Calculations on butylphosphonic acid adsorbed on TiN(111) terminated by a full O overlayer where the next N plane would sit, with one H per three O (0.93 nm² periodic slab model) with transition-state theory on r²SCAN+rVV10 (remark: not checked against measurements) yield a Arrhenius activation energy of molecular desorption (250 °C) of 1.61 eV, a log10 of the prefactor of molecular desorption in s⁻¹ (250 °C) of 19.8, a log10 of the rate constant of molecular desorption in s⁻¹ (150 °C) of 0.6, a log10 of the rate constant of molecular desorption in s⁻¹ (250 °C) of 4.3, a log10 of the rate constant of molecular desorption in s⁻¹ (350 °C) of 6.8 and a log10 of the rate constant of molecular desorption in s⁻¹ (450 °C) of 8.5.
With transition-state theory on optB88-vdW//r²SCAN+rVV10, we obtain for W(CO)6 adsorbed on a full inhibitor layer of (dimethylamino)trimethylsilane (bound by SiMe3(NMe2) + H* → SiC3H9* + C2H7N; 2.8 per nm²), less one molecule per cell, on amorphous SiO2 with 4.1 OH per nm² (1.45 nm² cell) (remark: not checked against measurements; one patch of a glass that a learned potential made; the slab has a lower form; with estimated vibrations) a Arrhenius activation energy of molecular desorption (250 °C) of 0.69 eV, a log10 of the rate constant of molecular desorption in s⁻¹ (150 °C) of 8.3, a log10 of the rate constant of molecular desorption in s⁻¹ (250 °C) of 9.9 and a log10 of the rate constant of molecular desorption in s⁻¹ (350 °C) of 10.9.